First-principles data

formula	system	method	remark	segregation energy from an interstitial site in bulk CuAl2 (negative if bound) (most stable site) [eV]
interstitial H at the metastable form of the Σ5 (310)[001] symmetric tilt grain boundary in θ-CuAl2	A = 0.91 nm² per solute	r²SCAN	not checked against measurements; a lower structure may exist	-0.27